Simulation summary

Ni₂B (I4/mcm), In_B defect, 1/8 substitution
functional: r2SCAN-L
remark: doubtful: it includes the strain energy of another functional's geometry
substitution energy: 3.77 eV